DFT results

gaseous P(OH)3, name: trihydroxyphosphine
functional: B2GP-PLYP-D3(BJ)//ωB97X-D3(BJ)
remark: not checked against measurements
first vertical ionization energy: 9.87 eV
AIE: 8.77 eV
EA (adiabatic, anion made up of loosely associated fragments): 0.16 eV
anion VDE (anion is a weakly bound complex of fragments): 0.99 eV

gaseous NEt, name: ethylnitrene
functional: ωB97M-V//ωB97X-D3(BJ)
remark: not checked against measurements
first vertical ionization energy: 10.51 eV
adiabatic ionization potential with rearrangement of the cation: 6.88 eV
VEA: 0.04 eV
anion vertical detachment energy: 0.21 eV

gaseous AlMe(OH)2, name: dihydroxo(methyl)aluminium
functional: B2GP-PLYP-D3(BJ)//ωB97X-D3(BJ)
remark: not checked against measurements
first vertical ionization energy: 10.91 eV
AIE: 9.65 eV

gaseous RhF5, name: rhodium pentafluoride
functional: CCSD(T)//ωB97X-D3(BJ)
remark: not checked against measurements; a large triples correction
first vertical ionization energy: 12.84 eV
AIE: 12.73 eV
VEA: 5.43 eV
anion vertical detachment energy: 6.11 eV

gaseous WHCl5, name: pentachlorohydridotungsten
functional: B2GP-PLYP-D3(BJ)//ωB97X-D3(BJ)
remark: not checked against measurements; an electronic state is unsure
first vertical ionization energy: 10.64 eV

gaseous RhCl4, name: rhodium tetrachloride
functional: B2GP-PLYP-D3(BJ)//ωB97X-D3(BJ)
remark: not checked against measurements
first vertical ionization energy: 9.80 eV
AIE: 9.52 eV
VEA: 3.90 eV
adiabatic electron affinity: 4.48 eV
anion vertical detachment energy: 4.89 eV

gaseous SnMe2I2, name: diiododimethyltin
functional: CCSD(T)//ωB97X-D3(BJ)
remark: not checked against measurements
first vertical ionization energy: 9.15 eV
adiabatic ionization potential with rearrangement of the cation: 8.73 eV
adiabatic electron affinity: 1.51 eV

gaseous HCS, name: thioformyl radical
functional: CCSD(T)//ωB97X-D3(BJ)
remark: not checked against measurements
first vertical ionization energy: 8.23 eV
adiabatic electron affinity: 0.88 eV
anion vertical detachment energy: 1.25 eV

gaseous MnH2, name: manganese dihydride
functional: CCSD(T)//ωB97X-D3(BJ)
remark: not checked against measurements
first vertical ionization energy: 9.76 eV
adiabatic ionization potential with rearrangement of the cation: 8.64 eV

gaseous AsOCl3, name: trichlorooxoarsenic
functional: B2GP-PLYP-D3(BJ)//ωB97X-D3(BJ)
remark: not checked against measurements
first vertical ionization energy: 11.45 eV
AIE: 10.70 eV
VEA: 1.40 eV
adiabatic electron affinity: 2.82 eV
anion vertical detachment energy: 4.08 eV

gaseous TaO(OH)3, name: trihydroxooxotantalum
functional: PBE0-D3(BJ)//ωB97X-D3(BJ)
remark: not checked against measurements
first vertical ionization energy: 11.41 eV
AIE: 9.96 eV

gaseous TaI, name: tantalum monoiodide
functional: ωB97M-V//ωB97X-D3(BJ)
remark: not checked against measurements; a ground state's spin is unsure
first vertical ionization energy: 7.01 eV
AIE: 6.95 eV

gaseous AlCl(OSiMe3), name: chloro(trimethylsiloxo)aluminium
functional: ωB97M-V//ωB97X-D3(BJ)
remark: not checked against measurements
first vertical ionization energy: 8.30 eV
adiabatic ionization potential with rearrangement of the cation: 6.62 eV
VEA: 1.58 eV
adiabatic electron affinity: 2.17 eV
anion vertical detachment energy: 2.71 eV

gaseous Ru(allyl)Br(CO)2, name: (allyl)bromodicarbonylruthenium
functional: ωB97M-V//ωB97X-D3(BJ)
remark: not checked against measurements
first vertical ionization energy: 8.40 eV
AIE: 8.07 eV
VEA: 1.39 eV
adiabatic electron affinity: 2.00 eV
anion vertical detachment energy: 2.52 eV

gaseous Ni(dmamp), name: (1-dimethylamino-2-methyl-2-propoxo)nickel
functional: ωB97M-V//ωB97X-D3(BJ)
remark: not checked against measurements
first vertical ionization energy: 6.57 eV
AIE: 6.37 eV
VEA: 0.06 eV

gaseous SnH2(OMe), name: dihydrido(methoxo)tin
functional: ωB97M-V//ωB97X-D3(BJ)
remark: not checked against measurements
first vertical ionization energy: 8.23 eV
AIE: 7.30 eV
VEA: 1.47 eV
adiabatic electron affinity: 2.19 eV
anion vertical detachment energy: 2.75 eV

gaseous B(SH), name: (sulfanyl)boron
functional: B2GP-PLYP-D3(BJ)//ωB97X-D3(BJ)
remark: not checked against measurements
first vertical ionization energy: 9.11 eV
AIE: 8.96 eV
VEA: 0.15 eV
adiabatic electron affinity: 0.46 eV
anion vertical detachment energy: 0.58 eV

gaseous Nb(OEt)3, name: triethoxoniobium
functional: ωB97M-V//ωB97X-D3(BJ)
remark: not checked against measurements
first vertical ionization energy: 5.75 eV
AIE: 5.64 eV

gaseous Si(NMe2)(OEt), name: (dimethylamido)(ethoxo)silicon
functional: CCSD(T)//ωB97X-D3(BJ)
remark: not checked against measurements
first vertical ionization energy: 8.56 eV
AIE: 7.99 eV

gaseous TaOF2, name: difluorooxotantalum
functional: r2SCAN-D4//ωB97X-D3(BJ)
remark: not checked against measurements
first vertical ionization energy: 9.59 eV
AIE: 8.96 eV
VEA: 1.60 eV
adiabatic electron affinity: 1.61 eV
anion vertical detachment energy: 1.70 eV

gaseous TiCpH3, name: (cyclopentadienyl)trihydridotitanium
functional: PBE0-D3(BJ)//ωB97X-D3(BJ)
remark: not checked against measurements
first vertical ionization energy: 9.61 eV
adiabatic ionization potential with rearrangement of the cation: 6.57 eV
VEA: 0.72 eV
adiabatic electron affinity: 1.17 eV
anion vertical detachment energy: 1.42 eV

gaseous HfCl3(NiPr2), name: trichloro(diisopropylamido)hafnium
functional: PBE0-D3(BJ)//ωB97X-D3(BJ)
remark: not checked against measurements
first vertical ionization energy: 8.54 eV
AIE: 8.07 eV
adiabatic electron affinity: 0.60 eV
anion vertical detachment energy: 1.57 eV

gaseous SiMeCl, name: chloro(methyl)silicon
functional: r2SCAN-D4//ωB97X-D3(BJ)
remark: not checked against measurements
first vertical ionization energy: 8.71 eV
AIE: 8.29 eV
VEA: 0.84 eV
anion vertical detachment energy: 1.17 eV

gaseous AlOI, name: iodooxoaluminium
functional: ωB97M-V//ωB97X-D3(BJ)
remark: not checked against measurements
first vertical ionization energy: 9.73 eV
AIE: 9.48 eV
VEA: 0.97 eV
adiabatic electron affinity: 1.78 eV
anion vertical detachment energy: 2.58 eV

gaseous CF3CH2OCF2CHF2, name: 1,1,2,2-tetrafluoroethyl 2,2,2-trifluoroethyl ether
functional: ωB97M-V//ωB97X-D3(BJ)
first vertical ionization energy: 12.48 eV
AIE: 11.06 eV

gaseous BCl2(PH3), name: dichloro(phosphine)boron
functional: r2SCAN-D4//ωB97X-D3(BJ)
remark: not checked against measurements
first vertical ionization energy: 6.74 eV
AIE: 6.32 eV
VEA: 0.11 eV
adiabatic electron affinity: 0.90 eV
anion vertical detachment energy: 2.88 eV

gaseous Sn(iPr)(NMe2)3, name: tris(dimethylamido)(isopropyl)tin
functional: r2SCAN-D4//ωB97X-D3(BJ)
remark: not checked against measurements
first vertical ionization energy: 6.78 eV
AIE: 6.58 eV
adiabatic electron affinity: 0.33 eV
anion vertical detachment energy: 1.17 eV

gaseous SnF, name: tin monofluoride
functional: CCSD(T)//ωB97X-D3(BJ)
remark: not checked against measurements
first vertical ionization energy: 7.30 eV
AIE: 7.24 eV
VEA: 1.05 eV
adiabatic electron affinity: 1.12 eV
anion vertical detachment energy: 1.18 eV

gaseous SiCl(NMe2)2, name: chlorobis(dimethylamido)silicon
functional: PBE0-D3(BJ)//ωB97X-D3(BJ)
remark: not checked against measurements
first vertical ionization energy: 7.20 eV
AIE: 5.87 eV
VEA: 0.56 eV
adiabatic electron affinity: 1.49 eV
anion vertical detachment energy: 2.19 eV

gaseous SiI, name: iodosilylidyne radical
functional: PBE0-D3(BJ)//ωB97X-D3(BJ)
remark: not checked against measurements
first vertical ionization energy: 7.38 eV
VEA: 1.38 eV
adiabatic electron affinity: 1.57 eV
anion vertical detachment energy: 1.67 eV

gaseous MoO2Cl(OiPr), name: chloro(isopropoxo)dioxomolybdenum
functional: ωB97M-V//ωB97X-D3(BJ)
remark: not checked against measurements
first vertical ionization energy: 11.11 eV
VEA: 1.06 eV
adiabatic electron affinity: 2.03 eV
anion vertical detachment energy: 2.76 eV

gaseous [NbF5]2, name: niobium pentafluoride dimer
functional: r2SCAN-D4//ωB97X-D3(BJ)
remark: not checked against measurements
first vertical ionization energy: 13.40 eV
AIE: 12.69 eV
VEA: 2.23 eV
adiabatic electron affinity: 2.64 eV
anion vertical detachment energy: 3.47 eV